{"compound": "Ag3Al5", "space_group": "P4mm", "system": "Ge substituting for Al (site 5 of 5), 1 in 20", "method": "r2SCAN", "substitution energy [eV]": 0.73}
{"compound": "CoPdO3", "space_group": "R-3", "system": "neutral Co interstitial, 40-atom cell, from the pure elements", "method": "LDA", "remark": "doubtful: it includes the strain energy of another functional's geometry", "energy of formation [eV]": 1.01}
{"compound": "Ta5NbW6", "space_group": "Immm, no. 71", "method": "PBEsol", "V/N [Å3/atom]": 16.5}
{"compound": "Pt3AuAs8", "space_group": "R-3, no. 148", "system": "neutral As monovacancy (V_As) (next to 1 As and 3 Pt), 24-atom supercell", "method": "r2SCAN", "density of states within about 0.4 eV of the Fermi energy [states/eV per atom]": 0.292}